## Al2W3N6 (Cmcm)
HSE06 results
calculated smallest direct gap: 2.01 eV
calculated fundamental gap including spin–orbit effects: 1.34 eV

## Ca2PaN3 (C2/m)
HSE06 results
calculated smallest direct gap: 3.04 eV
calculated fundamental gap including spin–orbit effects: 2.59 eV

## B2 Hf1 O6 Sr1 (No. 148)
HSE06 results
calculated smallest direct gap: 7.15 eV
ρ_calc: 5.22 g/cm^3
ΔE vs. competing phases: -15 meV/atom

## Al1 Na1 Te2 (No. 140)
HSE06 results
calculated smallest direct gap: 2.06 eV
calculated fundamental gap including spin–orbit effects: 1.96 eV

## Rb4V2O7 (P-3m1)
r2SCAN results
calculated smallest direct gap: 3.97 eV

## KSr2YTe4 (Cmmm)
r²SCANh results
calculated smallest direct gap: 2.39 eV
calculated fundamental gap including spin–orbit effects: 2.12 eV
ρ_calc: 4.61 g/cm^3
ΔE vs. competing phases: 9 meV/atom

## sulvanite-type Cu₃TaS₄ (No. 215)
HSEsol results
calculated smallest direct gap: 3.46 eV
ρ_calc: 5.04 g/cm^3
ΔE vs. competing phases: -71 meV/atom

## Hf1 O4 Th1 (No. 13)
HSE06 results
calculated smallest direct gap: 6.46 eV

## Al1 Ga1 In2 O6 (No. 2)
HSE06 results
calculated smallest direct gap: 3.93 eV
calculated fundamental gap including spin–orbit effects: 3.83 eV

## As2 O8 Sr3 (No. 166)
HSE06 results
calculated smallest direct gap: 6.21 eV
calculated fundamental gap including spin–orbit effects: 6.14 eV

## H6 N4 O12 (No. 2)
HSE06 results
calculated smallest direct gap: 4.40 eV

## O4 S1 Zn1 (No. 63)
HSE06 results
calculated smallest direct gap: 6.20 eV
ρ_calc: 3.93 g/cm^3
ΔE vs. competing phases: 29 meV/atom
experimental value: O4 S1 Zn1 (Pnma): density = 3.8 g/cm³

## O11 Sr1 Ta4 (No. 182)
HSE06 results
calculated smallest direct gap: 5.21 eV

## Na4Li2(O2)(SO4)2 (I4/mmm)
HSE06 results
calculated smallest direct gap: 5.25 eV

## Li1 O6 Ta1 Te1 (No. 146)
HSE06 results
calculated smallest direct gap: 4.47 eV
calculated fundamental gap including spin–orbit effects: 4.23 eV

## Cr1 Mo7 Te28 W6 (No. 174)
HSE06 results
calculated smallest direct gap: 0.92 eV
calculated fundamental gap including spin–orbit effects: 0.81 eV

## H2 N3 O1 Re1 W1 (No. 6)
HSE06 results
calculated smallest direct gap: 2.89 eV

## Bi1 S2 Sb1 Se2 (No. 36)
r²SCAN+rVV10 results
calculated smallest direct gap: 1.20 eV

## Bi8 Cu5 La6 Li1 (No. 82)
r²SCAN+rVV10 results
calculated smallest direct gap: 0.36 eV

## Ba2SnB6S12 (R-3)
HSE06 results
calculated smallest direct gap: 2.66 eV
calculated fundamental gap including spin–orbit effects: 2.31 eV

## Al14 O33 Sr12 (No. 82)
HSE06 results
calculated smallest direct gap: 2.84 eV
calculated fundamental gap including spin–orbit effects: 2.82 eV

## Al3AsS3 (Pc)
HSE06 results
calculated smallest direct gap: 3.15 eV

## As2 Ge1 Mg1 (No. 122)
HSE06 results
calculated smallest direct gap: 1.50 eV
ρ_calc: 4.15 g/cm^3

## Pd2 Se2 Th1 (No. 164)
HSE06 results
calculated smallest direct gap: 0.64 eV
calculated fundamental gap including spin–orbit effects: 0.61 eV